DFT results

crystal	system	method	remark	reacting Ru-N distance at the transition state [Å]	reacting Ru-C distance at the transition state [Å]
amorphous Si3N4 with 4.3 NH2 and 4.3 NH per nm²	reaction Ru(dmbd)(CO)3 → Ru(dmbd)(CO)2* + CO (Ru(dmbd)(CO)3 = tricarbonyl(2,3-dimethylbutadiene)ruthenium) at a full inhibitor layer of acetic acid (bound by AcOH + NH2* → C2H3O2* + NH3; 4.3 per nm²), 1.16 nm² cell	r2SCAN+rVV10	a spectator ligand has slipped on or left its metal; one patch of a glass that a learned potential made; the slab has a lower form	2.35	2.85
amorphous SiO2 with 4.1 OH per nm²	reaction [C4H12NSi]* + Ru(acac)2(CO)2 → [C4H12NSi]Ru(acac)2(CO)* + CO (Ru(acac)2(CO)2 = bis(acetylacetonato)dicarbonylruthenium) at a full inhibitor layer of bis(dimethylamino)dimethylsilane (bound by SiMe2(NMe2)2 + H* → SiC4H12N* + C2H7N; 2.1 per nm²), less one molecule per cell,, 1.45 nm² cell	r2SCAN+rVV10	one patch of a glass that a learned potential made; the reference layer relaxed to a lower form; the slab has a lower form	2.21	2.54
clean TiN(100) surface	reaction [C2H6N]* + Ru(tmm)(CO)3 → [C2H6N]Ru(tmm)(CO)2* + CO (Ru(tmm)(CO)3 = tricarbonyl(trimethylenemethane)ruthenium) at a full inhibitor layer of bis(dimethylamino)dimethylsilane (bound by SiMe2(NMe2)2 → SiC4H12N* + C2H6N*; 1.1 per nm²), cell footprint 1.78 nm²	r2SCAN+rVV10	its electronic state is in doubt	4.86	3.24